Simulation summary

[DFT (r2SCAN)] CaAg₂Zn (#63): volume-normalized absorption cross section of a small nanosphere in water (400–700 nm) = 26 μm²/μm³, volume-normalized absorption cross section of a small nanosphere in water (700–1350 nm) = 3.5 μm²/μm³
[DFT (r2SCAN)] NbVP (P-62m): volume-normalized absorption cross section of a small nanosphere in water (400–700 nm) = 10 μm²/μm³, volume-normalized absorption cross section of a small nanosphere in water (700–1350 nm) = 3.0 μm²/μm³
[DFT (r2SCAN)] Rh₃B₂ (#167): volume-normalized absorption cross section of a small nanosphere in water (400–700 nm) = 24 μm²/μm³, volume-normalized absorption cross section of a small nanosphere in water (700–1350 nm) = 4.8 μm²/μm³
[r2SCAN+rVV10] CaIn₅Bi₂ (#55): volume-normalized absorption cross section of a small nanosphere in water (400–700 nm) = 9.0 μm²/μm³, volume-normalized absorption cross section of a small nanosphere in water (700–1350 nm) = 2.3 μm²/μm³